Mn4GeS8 (space group R-3m); DFT-HSE06; density of states within about 0.4 eV of the Fermi level: 0.239 states/eV per atom; spin polarisation near the Fermi level: 94.18 %; largest spin moment on one atom: 4.325 μB